formula & space group & functional & result \\
\hline
K₂Ac₂Ti₃O₁₀ & I4/mmm, #139 & r²SCAN & effective mass of conduction electrons within the a–b plane 0.47 m₀ \\
Ga₂PoS₄ & I4/m, #87 & r²SCAN & E_form -0.6 eV per atom \\
NaEuHgSb & F4̄3m, #216 & r²SCAN+rVV10 & energy separation between the spin-up and spin-down valence band maxima 0.62 eV; CBM offset between the two spin channels 0.24 eV \\
ScIrGe & P-62m & r²SCAN & unscreened Drude ħω_p 4.31 eV; smallest principal value of unscreened ħω_p 1.83 eV; lowest plasmon energy 20.22 eV; solar absorptivity of the opaque material 47 %; fraction of daylight transmitted by a 10-nm-thick film 35 %; bandwidth of hyperbolic dispersion 0.25 eV \\
AgAuSe₄ & P2/c, #13 & r²SCAN shifted to the HSE06 gap & static index of refraction (electronic only) 3.77; electronic dielectric constant 14.2; refractive index at 589 nm 3.54; Δn (long-wavelength limit) 0.716; birefringence (λ = 589 nm) 1.288; optical absorption edge at 1 μm⁻¹ (direct transitions only) 1.34 eV \\
MnFe₃S₄ & P4̄3m, #215 & r²SCAN & mean Bader atomic volume of manganese 11.0 Å³; mean Bader atomic volume of iron 12.9 Å³; mean Bader atomic volume of sulfur 27.3 Å³ \\
tetragonal Ruddlesden–Popper Ca₃Mn₂O₇ & - & r²SCAN+U & energy above the hull (EAH) 24 meV/atom; density 4.29 g/cm^3 \\
PtGe2 & Pnnm & r²SCAN & E_form -0.3 eV per atom \\
BaZnBiAs & I4/mmm, #139 & r²SCAN+rVV10 & real part of the dielectric constant at a wavelength of 633 nm 3.2; optical dielectric constant (imaginary part, 633 nm) 4.9 \\
Ca₂Rh₂Cu & Immm, #71 & r²SCAN & Drude plasma energy ħΩ_p 3.68 eV; square root of the mean-square Fermi velocity 4.58 ×10⁵ m/s; ρλ 19.4 ×10⁻¹⁶ Ω m²; lowest plasma frequency ωp 2.04 eV; maximum plasma energy ħω_p 5.36 eV; best-axis ρλ 10.4 ×10⁻¹⁶ Ω m² \\
Au₄InBiSb₂ & I4/mmm, #139 & r²SCAN & N(EF) with SOC 0.50 per eV per atom \\
K4PdO4 & I4/m & r²SCAN & real part of the dielectric constant at a wavelength of 633 nm 5.5; optical dielectric constant (imaginary part, 633 nm) 4.5 \\
PbMn₅Br₁₂ & C2/m, #12 & r²SCAN+U+rVV10 & magnitude of the Mn spin magnetic moment with spin-orbit coupling 4.57 μB; total spin moment (SOC included) 5.00 μB per formula unit \\
VMoIr2 & P4/mmm & r²SCAN & DOS at the Fermi level 0.82 per eV per atom \\
RbTlGeOSe₂ & C2/m, #12 & r²SCAN with spin–orbit coupling & r2SCAN band gap with spin-orbit coupling 2.16 eV \\
La₂Pt₃GaSn₄ & P4̄m2, #115 & r²SCAN & DOS at the Fermi level 0.35 per eV per atom \\